HSE06+BSE gives InSbO₃ (R3m) (at 3 gigapascals) a lowest direct exciton binding energy of 0.481 eV, a lowest bright exciton energy of 4.788 eV and an index of refraction at 589 nm (excitons included) of 2.204.

HSE06+BSE gives Rb₂NaTiOF₅ (I4mm) a lowest direct exciton binding energy of 3.848 eV and a lowest bright exciton energy of 4.798 eV.

HSE06+BSE predicts that GaNbO₄ (gallium niobate) (F-43m) (constrained to the AlNbO₄ lattice) has a lowest direct exciton binding energy of 2.347 eV, a lowest bright exciton energy of 4.572 eV and an index of refraction at 589 nm (excitons included) of 1.697.

HSE06+BSE gives KCaBr₃ (potassium calcium bromide) (Cmcm) (-2.25% isotropic strain within the (001) plane) a lowest direct exciton binding energy of 0.794 eV, a lowest bright exciton energy of 4.921 eV and an index of refraction at 589 nm (excitons included) of 1.920.

HSE06+BSE gives wurtzite beryllium sulfide (P6₃mc) a lowest direct exciton binding energy of 0.412 eV and an index of refraction at 589 nm (excitons included) of 2.489.

HSE06+BSE predicts that Ba₂SrIn₂O₆ (C2/m) has a lowest direct exciton binding energy of 0.608 eV and a lowest bright exciton energy of 2.499 eV.

HSE06+BSE predicts that Hf₂SiGeO₈ (I-4m2) has a lowest direct exciton binding energy of 0.657 eV and an index of refraction at 589 nm (excitons included) of 1.969.

HSE06+BSE gives In2Ti2O7 (C2/m) a lowest direct exciton binding energy of 0.608 eV, a lowest bright exciton energy of 4.273 eV and an index of refraction at 589 nm (excitons included) of 2.162.

HSE06+BSE predicts that Ba2SrWO6 (R-3) has a lowest direct exciton binding energy of 1.217 eV, a lowest bright exciton energy of 3.748 eV and an index of refraction at 589 nm (excitons included) of 2.137.

HSE06+BSE gives Al2WO6 (P-31m) (-1.2% biaxial strain in the (0001) plane) a lowest direct exciton binding energy of 1.042 eV, a lowest bright exciton energy of 3.383 eV and an index of refraction at 589 nm (excitons included) of 2.322.

HSE06+BSE predicts that KAl2F7 (Cmmm) has a lowest direct exciton binding energy of 1.609 eV, a lowest bright exciton energy of 7.234 eV and an index of refraction at 589 nm (excitons included) of 1.487.

HSE06+BSE predicts that BaO₂ (barium peroxide) (Cmcm) (uniaxial strain ∥ [010]: -3.6%, transverse dimensions constant) has a lowest direct exciton binding energy of 1.671 eV and an index of refraction at 589 nm (excitons included) of 1.911. Experiment gives unstrained BaO2 (I4/mmm) a refractive index of 1.85 (at 589 nm, greatest principal value).

HSE06+BSE gives LuAlBr₄Cl₂ (C2) (remark: doubtful) a lowest direct exciton binding energy of 1.060 eV, a lowest bright exciton energy of 4.189 eV and an index of refraction at 589 nm (excitons included) of 2.003.

HSE06+BSE predicts that wurtzite-derived Mg₂PN₃ (+1% isotropic strain within the (100) plane) has a lowest direct exciton binding energy of 0.587 eV, a lowest bright exciton energy of 5.223 eV and an index of refraction at 589 nm (excitons included) of 2.128.

G0W0+BSE gives SrZnCdF₆ (P312) a lowest direct exciton binding energy of 1.633 eV and an index of refraction at 589 nm (excitons included) of 1.493.

HSE06+BSE gives r-BS (R-3m) a lowest direct exciton binding energy of 0.328 eV, a lowest bright exciton energy of 3.798 eV and an index of refraction at 589 nm (excitons included) of 2.660.